- VSnSe4 [C2/m], sheet, 1 layer: PBE+D3(BJ) (remark: doubtful) spin polarisation of the electronic states near the Fermi level 65.28 %
- TiZrN2 [P4/mmm], neutral Ti vacancy, 32-atom cell: r²SCAN average nearest-neighbor outward relaxation at the defect site 0.134 Å, max. displacement of host atoms 0.136 Å